{"formula": "CsHgTlCl₆", "sg": "P312", "xc": "DFT-r2SCAN", "remark": "doubtful", "hole mass (harmonic mean over directions) [m_e]": 4.684}
{"formula": "C₄O₂Se₄", "sg": "P2₁/c", "case": "under biaxial strain of +0.75% in the (010) plane", "xc": "r2SCAN+D4", "hole mass (harmonic mean over directions) [m_e]": 3.210, "energy relative to the unstrained cell [meV/atom]": 0.257, "mean in-plane stress, positive in tension [GPa]": 0.282}
{"formula": "MgZrO₃", "sg": "P4mm", "xc": "LDA+U", "remark": "doubtful", "hole mass (harmonic mean over directions) [m_e]": 1.536}
{"formula": "C₄H₆", "sg": "C2/m", "case": "(001) biaxial strain, ε∥ = -2.25%, ε⊥ = 0", "xc": "DFT-r2SCAN", "remark": "doubtful", "hole mass (harmonic mean over directions) [m_e]": 1.196}